Simulation summary

wurtzite Al0.67Sc0.33N(0001) sandwiched between short-circuited Ru(0001) electrodes (8 cation planes thick, ordered alloy with zigzag chains of the rarer cation, hcp Ru strained to fit the film, abrupt single-domain model, with 1/3 N removed for each outermost cation at its top interface, polarized toward the top interface) was studied in PBEsol on r²SCAN+rVV10 geometries (remark: not checked against measurements), where its normal component of the electric field within the film (negative if directed against the polarisation) equals -2.7 MV/cm. Within PBEsol on r²SCAN+rVV10 geometries, the Ru/o-Hf0.5Zr0.5O2/Ru stack in short circuit ((111)-oriented Pca2_1 film, (0001)-oriented metal) (6 cation planes thick, ordered alloy, hcp Ru strained to fit the film, abrupt single-domain model, polarization counted from cubic fluorite, with Mo in place of all the outermost cations and 1 O added for each outermost cation at its top interface, polarized away from the top interface) (remark: not checked against measurements) is found to have a normal component of the electric field within the film (negative if directed against the polarisation) of -2.3 MV/cm. the Mo/o-Hf0.5Zr0.5O2/Mo stack in short circuit ((001)-oriented Pca2_1 film, (110)-oriented metal) (thickness 8 cation layers, ordered alloy, bcc-Mo strained to the film's in-plane lattice, single domain, abrupt interfaces, cubic fluorite as the polarization reference, top interface enriched by 1/2 N per outermost cation, polarization pointing down) was studied in RPBE on r²SCAN+rVV10 geometries (remark: not checked against measurements), where its normal component of the electric field within the film (negative if directed against the polarisation) equals 0.9 MV/cm. an MFM capacitor at V = 0 (film: Pca21 Hf0.5Zr0.5O2 (001), both electrodes: IrO2 (100) with O termination) (10 cation planes thick, ordered alloy, rutile IrO2 strained to fit the film, abrupt single-domain model, polarization counted from cubic fluorite) was studied in RPBE on r²SCAN+rVV10 geometries (remark: not checked against measurements; the film became distorted at an interface), where its normal component of the electric field within the film (negative if directed against the polarisation) equals -8.3 MV/cm. an MFM capacitor at V = 0 (film: Pca21 Hf0.5Zr0.5O2 (001), both electrodes: TiC (111) with C termination) (8 cation planes thick, ordered alloy, rock-salt TiC strained to fit the film, single domain, polarization counted from cubic fluorite) was studied in LDA on r²SCAN+rVV10 geometries (remark: not checked against measurements; an electrode reconstructed; an interface reacted), where its normal component of the electric field within the film (negative if directed against the polarisation) equals 2.7 MV/cm. Within PBEsol on r²SCAN+rVV10 geometries, a shorted ferroelectric capacitor of (001)-oriented HfO2 (space group Pca2_1) with NiO2-terminated LaNiO3(001) electrodes (film of 8 cation planes, cubic perovskite LaNiO3 strained to match the film, sharp interfaces with a single domain, polarization referenced to cubic fluorite) (remark: not checked against measurements; the electrode is strained by up to 6.6%; an electrode reconstructed; sensitive to spin; a band edge is near the Fermi level in r2SCAN+rVV10, so carriers may spill into the film) is found to have a normal component of the electric field within the film (negative if directed against the polarisation) of -0.2 MV/cm. the W/o-Hf0.5Zr0.5O2/W stack in short circuit ((001)-oriented Pca2_1 film, (110)-oriented metal) (8 cation planes thick, ordered alloy, bcc W strained to fit the film, abrupt single-domain model, polarization counted from cubic fluorite, with 1/2 O removed and 1/2 N added for each outermost cation at its top interface, polarized away from the top interface) was studied in LDA on r²SCAN+rVV10 geometries (remark: not checked against measurements), where its normal component of the electric field within the film (negative if directed against the polarisation) equals 2.3 MV/cm. a shorted capacitor of wurtzite Ga0.67Sc0.33N (0001) between Zr-ended ZrB2(0001) electrodes (8 cation planes thick, ordered alloy with zigzag chains of the rarer cation, AlB2-type ZrB2 strained to fit the film, single domain) was studied in RPBE on r²SCAN+rVV10 geometries (remark: not checked against measurements; an interface reacted; carriers spilled into the film in r2SCAN+rVV10, so barriers and fields reflect a pinned band edge, not the interface), where its normal component of the electric field within the film (negative if directed against the polarisation) equals 9.7 MV/cm. a parallel-plate capacitor of wurtzite-type Al0.67Sc0.33N(0001) with both W(110) plates grounded (8 cation planes thick, ordered alloy with zigzag chains of the rarer cation, bcc W strained to fit the film, abrupt single-domain model, with 2/3 N added for each outermost cation at its top interface, polarized toward the top interface) was studied in RPBE on r²SCAN+rVV10 geometries (remark: not checked against measurements), where its normal component of the electric field within the film (negative if directed against the polarisation) equals 5.8 MV/cm. the short-circuited VN(111)/wz-ZnO(0001)/VN(111) heterostructure with each electrode terminated by its N plane (8 cation monolayers, single-domain state, abrupt contacts to rs-VN strained onto the film) was studied in PBEsol on r²SCAN+rVV10 geometries (remark: not checked against measurements; an electrode reconstructed; a band edge is near the Fermi level in r2SCAN+rVV10, so carriers may spill into the film), where its normal component of the electric field within the film (negative if directed against the polarisation) equals -3.8 MV/cm. an MFM capacitor at V = 0 (film: Pca21 Hf0.5Zr0.5O2 (001), both electrodes: TiN (111) with Ti termination) (8-cation-plane film, ordered alloy, TiN (rock salt) strained in-plane to the film, abrupt interfaces, single domain, P referenced to cubic fluorite, Ru replacing the metal in the electrode's interfacial plane at the top interface, P pointing away from the top interface) was studied in LDA on r²SCAN+rVV10 geometries (remark: not checked against measurements; the film became distorted at an interface), where its normal component of the electric field within the film (negative if directed against the polarisation) equals -4.8 MV/cm. the Mo/o-HfO2/Mo stack in short circuit ((001)-oriented Pca2_1 film, (110)-oriented metal) (film of 8 cation layers, bcc Mo adopting the film's in-plane lattice, abrupt interfaces, one polarization domain, polarization with cubic fluorite as the zero, top-interface outermost cations each with 1/2 O less and 1/2 N more, P oriented toward the top interface) was studied in RPBE on r²SCAN+rVV10 geometries (remark: not checked against measurements), where its normal component of the electric field within the film (negative if directed against the polarisation) equals -1.5 MV/cm. Within TASK on r²SCAN+rVV10 geometries, a parallel-plate capacitor of wurtzite-type Al0.67Sc0.33N(0001) with both Mo(110) plates grounded (8 cation planes thick, ordered alloy with zigzag chains of the rarer cation, bcc Mo strained to fit the film, abrupt single-domain model, with W in place of the metal of the electrode's first plane at its top interface, polarized away from the top interface) (remark: not checked against measurements) is found to have a normal component of the electric field within the film (negative if directed against the polarisation) of 2.5 MV/cm. Within r²SCAN+rVV10, a shorted capacitor of wurtzite Al0.86Sc0.14N (0001) between Ir(111) electrodes (8 cation planes thick, ordered alloy with zigzag chains of the rarer cation, fcc Ir strained to fit the film, abrupt single-domain model) (remark: not checked against measurements) is found to have a normal component of the electric field within the film (negative if directed against the polarisation) of 1.7 MV/cm. the Ru/o-HfO2/Ru stack in short circuit ((111)-oriented Pca2_1 film, (0001)-oriented metal) (6 cation planes thick, hcp Ru strained to fit the film, abrupt single-domain model, polarization counted from cubic fluorite, with 1/2 O removed and 1/2 F added for each outermost cation at its top interface, polarized toward the top interface) was studied in LDA on r²SCAN+rVV10 geometries (remark: not checked against measurements), where its normal component of the electric field within the film (negative if directed against the polarisation) equals 0.7 MV/cm. Within PBEsol on r²SCAN+rVV10 geometries, an MFM capacitor at V = 0 (film: Pca21 HfO2 (001), both electrodes: ZrB2 (0001) with Zr termination) (tFE = 8 cation layers, ZrB2 (AlB2 type) strained to the FE, abrupt interfaces, single domain, P referenced to Fm-3m fluorite) (remark: not checked against measurements) is found to have a normal component of the electric field within the film (negative if directed against the polarisation) of -3.5 MV/cm. Within r²SCAN+rVV10, a parallel-plate capacitor of wurtzite-type Ga0.67Sc0.33N(0001) with both Ta(110) plates grounded (film 8 cation planes thick with zigzag-chain ordering of the minority cation, bcc Ta electrode strained to the film's in-plane lattice, monodomain) (remark: not checked against measurements; the electrode is strained by up to 6.4%; an interface reacted; rough, as the potential in the film isn't linear) is found to have a normal component of the electric field within the film (negative if directed against the polarisation) of -0.6 MV/cm. a wurtzite Zn0.67Mg0.33O(0001) capacitor with Ti-terminated TiB2(0001) electrodes under short-circuit boundary conditions (8 cation monolayers (ML), ordered zigzag-chain arrangement of the rarer cation, AlB2-type TiB2 lattice-matched to the film by strain, one domain) was studied in RPBE on r²SCAN+rVV10 geometries (remark: not checked against measurements; the electrode is strained by up to 7.3%; an interface reacted; carriers spilled into the film in r2SCAN+rVV10, so barriers and fields reflect a pinned band edge, not the interface), where its normal component of the electric field within the film (negative if directed against the polarisation) equals 8.4 MV/cm. a shorted capacitor of wurtzite Al0.67Sc0.33N (0001) between Ti-ended TiN(111) electrodes (8 cation planes thick, ordered alloy with zigzag chains of the rarer cation, rock-salt TiN strained to fit the film, abrupt single-domain model, with Mo in place of the metal of the electrode's first plane at its top interface, polarized toward the top interface) was studied in r²SCAN+rVV10 (remark: not checked against measurements; the electrode is strained by up to 5.6%), where its normal component of the electric field within the film (negative if directed against the polarisation) equals 5.8 MV/cm. a wurtzite Ga0.67Sc0.33N(0001) capacitor with B-terminated TiB2(0001) electrodes under short-circuit boundary conditions (8 cation monolayers (ML), ordered zigzag-chain arrangement of the rarer cation, AlB2-type TiB2 lattice-matched to the film by strain, one domain) was studied in LDA on r²SCAN+rVV10 geometries (remark: not checked against measurements; the electrode is strained by up to 5.3%; an electrode reconstructed; an interface reacted), where its normal component of the electric field within the film (negative if directed against the polarisation) equals 4.7 MV/cm.